Al2Se2Te3 in No. 8 | r2SCANh (remark: doubtful: it includes the strain energy of another functional's geometry) | excess enthalpy over a mechanical mixture of I4/m Al2Se5 and I4/m Al2Te5 76.04 meV/atom